Calculated properties

- CaBi2O6 in P-31m, (11-20) surface, 8.3 Å film: hybrid DFT (HSE06) average nearest-neighbour interatomic distance 2.071 Å, separation of the film's two opposite outermost atomic planes 7.405 Å, smallest interatomic separation 1.947 Å
- orthorhombic Ni4AlGe in Pmc21, substitutional In impurity at the Al site (In_Al), 1 of 4 replaced: WC (remark: doubtful: it includes the strain energy of another functional's geometry) substitution energy E_sub 1.7 eV
- TiGe2, thin (0001)-oriented layer, t ≈ 11 Å, outermost Ti atoms replaced with Ta: HSE12s calculated bandgap energy 0.0 eV
- Sn2S3Te in P3m1: rev-vdW-DF2 DOS near EF (about ±0.4 eV) 0.229 states/eV per atom